1. the reaction MoO2Cl2* → MoO2Cl* + Cl* on Si-terminated Mo3Si(110) precovered with 11.8 O per nm², 1.35 nm² cell: harmonic transition-state theory on optB88-vdW//rev-vdW-DF2 (remark: the same calculation in rev-vdW-DF2 missed its lab check on clean surfaces' barriers; the surface itself rearranges; the layer rearranges into a higher form than its reference, and a lower one may exist; it may split as it lands; the layer has a lower arrangement that the search missed) log10 of the forward rate constant in s⁻¹ at 200 °C 6.7, log10 of the forward rate constant in s⁻¹ at 300 °C 7.7, log10 of the forward rate constant in s⁻¹ at 400 °C 8.3
2. complex between the products Ir(OH)3F3 and HF of the gas-phase Ir(OH)2F4 + H2O protolysis, quartet state: r2SCAN-D4//ωB97X-D3(BJ) (remark: not checked against measurements; strong spin-orbit coupling is left out) ΔH_298 with respect to the isolated reactants -56.8 kJ mol⁻¹
3. a-GaZnO (Ga:Zn = 1:5), O atom (bonded to 2 Ga and 1 Zn; 2.72 Å from the defect) at an O vacancy holding two H (charge 0; as two H on metals; the missing O was bonded to 2 Ga and 1 Zn; nearest metals Ga at 1.8 Å, Zn at 2.0 Å, Ga at 2.8 Å, Zn at 3.2 Å and Zn at 3.3 Å): r²SCAN (remark: such values missed their lab check; a learned potential made the glass; includes a lasting rearrangement of the glass; the sign means little, as η is near 1) nuclear quadrupole coupling constant C_Q of ¹⁷O -4.87 MHz, EFG tensor asymmetry 0.95
4. interface-adjacent O vacancy for o-Hf0.5Zr0.5O2(100) on a-Al2O3, interface 2, depth 2.9 Å into a-Al2O3, 3 aluminum neighbors: HSE (remark: one site in one model; a metastable level; this method missed its lab check) E(+1/0) − E_v, orthorhombic Hf0.5Zr0.5O2 3.90 eV, ε(+1/0) below the CBM of orthorhombic Hf0.5Zr0.5O2 1.67 eV, E_t − E_v (+1/0), a-Al2O3 3.53 eV, CTL (+1/0) depth below the a-Al2O3 CBM 1.91 eV
5. beta-Ga2O3, Be–Li complex (Be_{Ga}–Li_{i}), charge +1, spin 1/2, on the Ga site with 4 O at a mean 1.84 Å, about Cs symmetry, nucleus: Ga with 4 O at 1.82 to 1.89 Å, 4.25 Å from the atom with the most spin, mean of 2 alike: r2SCAN on HSE06 geometries (remark: the isotropic part lacks core polarization; in a test radical the isotropic part was over 25% off the all-electron value) isotropic hf interaction constant a of ⁶⁹Ga -11.1 MHz, b(⁶⁹Ga) (axial hf term, A∥ = a + 2b) 1.16 MHz
6. hydroxylated (001) face of monoclinic-phase HfO2 with bridge-bonded OH at an areal density of 7.6 nm⁻², band of the Mo-O stretch of O bonded to Mo (one mode per cell) at the reacting site after the step O-H* + O-MoO2Cl* → (O)2MoO2* + HCl (earlier: MoO2Cl2 binds at O-H and loses Cl as HCl), supercell cross-section 1.1 nm²: GGA-PBEsol (remark: not checked against measurements; the product may have lower forms; rough, from few k-points) integrated IR absorption intensity per cell, summed over both in-plane polarisations 14 km/mol
7. α-cristobalite SiO2(101) with 4.9 single silanols per nm², band of the torsion of OH bonded to Hf (mixed with the motion of the slab's own bonds; one mode per cell) at the reacting site after the step O-Hf(C5H5)2Cl* + H2O → O-Hf(C5H5)2(OH)* + HCl (earlier: HfCp2Cl2 binds at O-H and loses Cl as HCl), 1.6 nm² cell: rev-vdW-DF2 (remark: not checked against measurements; the product may have lower forms; less sure, as it couples to atoms that were held) out-of-plane IR intensity per cell 17 km/mol
8. free-standing ZrO2 slab (parent phase: monoclinic P21/c, orientation: (111), cation layers: 6), bare film, 1 Zr replaced by Si per 49 Å², dopants in the central layers: one-shot HSE06 on r2SCAN+rVV10 orbitals and geometries (remark: not checked against measurements; the k-mesh can miss a band edge) ionization energy (IE) on the side with the higher vacuum energy 7.83 eV, ionisation energy on the lower-vacuum-level side 7.42 eV, E_EA on the high-vacuum-level side of the film 2.79 eV, electron affinity of the surface with the lower vacuum level 2.37 eV, theoretical band-gap energy (counting any surface states) 5.05 eV
9. gas-phase protolysis Pt(CH3)2(cod) + CH3CH2OH → Pt(CH3CH2O)(CH3)(cod) + CH4, cod: 1,5-cyclooctadiene: transition-state theory with Eckart tunneling on PW6B95-D3(BJ)//ωB97X-D3(BJ) (remark: the same calculation in ωB97M-V missed its lab check on rates) log10(k_∞/cm³ molecule⁻¹ s⁻¹) at 100 °C -32.6, log10(k_∞/cm³ molecule⁻¹ s⁻¹) at 200 °C -29.2, log10(k_∞/cm³ molecule⁻¹ s⁻¹) at 300 °C -26.8, log10(k_∞/cm³ molecule⁻¹ s⁻¹) at 400 °C -25.2
10. surface reaction cyclo[C(O)CCHCHCHCH](ads) → cyclo[C(O)CCCHCHCH](ads) + H(ads) on Ir(100): harmonic transition-state theory on RPBE//rev-vdW-DF2 log10 of the forward rate constant in s⁻¹ at 200 °C 9.6, log10 of the forward rate constant in s⁻¹ at 300 °C 10.3, log10 of the forward rate constant in s⁻¹ at 400 °C 10.8, log10 of the reverse reaction rate per site in s⁻¹ at unit coverages and 300 °C 7.3
11. a-InZnO (In:Zn = 5:1), O atom (bonded to 3 In; 3.22 Å from the defect) at an O vacancy holding two H (charge +2; as one H on metal and a hydroxyl; the missing O was bonded to 2 In and 1 Zn; nearest metals Zn at 1.8 Å, In at 2.2 Å, In at 2.5 Å, In at 3.4 Å and In at 3.4 Å): HSE06 on r2SCAN geometries (remark: such values missed their lab check; a learned potential made the glass) nuclear quadrupole coupling constant C_Q of ¹⁷O 5.72 MHz
12. V2AlC (space group P63/mmc), Fe diffusion by exchange with a vacancy, on the Al sublattice, in a pair with one Al vacancy: r²SCAN (remark: not checked against measurements; activation energies built on it missed their lab check) migration barrier within the (001) plane 0.97 eV, highest saddle-point energy for solute jumps, relative to the most stable solute–vacancy pair 0.97 eV
13. SiH2CH3 on Co/Si-terminated CoSi(100) with 6.8 preadsorbed CH3 per nm², cell cross-section 1.17 nm^2: r2SCAN+rVV10//rev-vdW-DF2 (remark: the same calculation in rev-vdW-DF2 missed its lab check on clean surfaces; the layer rearranges into a higher form than its reference, and a lower one may exist; the slab's lower magnetic state isn't used) E_f [CH4(g)/SiH4(g)/H2(g) reference] -0.31 eV, E_ads − E_ads(clean surface), positive if weaker 0.93 eV
14. interstitial H in a non-crystalline In-W-Zn mixed oxide (In:W:Zn = 3:1:2 by moles of metal), 155-atom supercell, sample 1, E_F at the CBM, referenced to ½H2: HSE06 (relaxed in HSE06) (remark: a learned potential made the glass; not checked against measurements; includes a lasting rearrangement of the glass) lowest formation energy over all sites for a hydroxyl next to two trapped electrons at charge -1 -0.49 eV
15. reduced-density amorphous InGaZnO4 (ρ = 4.75 g cm⁻³), O atom (neighbours Zn at 1.82 Å (which has 3 O), In at 2.10 Å (5 O), In at 2.23 Å (5 O); 3.91 Å from the defect) at an O vacancy (charge 0; the missing O was bonded to 3 In and 1 Ga; nearest metals In at 2.0 Å, Ga at 2.0 Å, In at 2.2 Å, In at 2.5 Å and Zn at 3.5 Å): LAK with a full core hole on r2SCAN geometries (remark: such values missed their lab check; a learned potential made the glass) O K-edge XAS onset shift vs. the same atom in the defect-free structure -0.45 eV, centre-of-gravity shift of the O K-edge absorption spectrum with respect to the same atom in the defect-free cell -0.10 eV
16. zinc-blende BP (space group F-43m), Mo incorporated on the B sublattice, neutral charge state with 1 unpaired electron: HSE (remark: rough, as its electronic state depends on the k-points; the force constants are rough) minimum principal value of the onsite force-constant tensor Φ_ii of the molybdenum atom 24.9 eV/Å², on-site force constant of Mo along the intermediate principal axis 26.4 eV/Å², Mo self-force constant along the stiffest principal axis 26.5 eV/Å²